Calculated properties

uncovered (0001) face of cobalt, surface Co atom (bonded to H and 9 Co; level with the adsorbate-free surface's top heavy atom; one of 2 alike) beside the adsorbed product of the step EtSH → SEt* + H* (EtSH dissociates at a bond to H), surface coverage 1.19 nm⁻² by r2SCAN+rVV10 (remark: the product may have lower forms) → length of the Co–H bond 1.74 Å, smallest bond length d(Co–Co) 2.41 Å, Co-Co bond length (max) 2.48 Å
CoSi₂(111) without adsorbates, its outer trilayer consisting of one Co plane between two Si planes, surface Co atom (bonded to H and 7 Si; 0.5 Å below the adsorbate-free surface's top heavy atom) beside reacted SiHMe3 (split into C3H9Si (on Co) and H (on Co and Si)), surface coverage 0.91 nm⁻² by r2SCAN+rVV10 (remark: other products may be lower) → length of the Co–H bond 1.60 Å, shortest Co-Si bond distance 2.24 Å, max. Co-Si bond distance 2.37 Å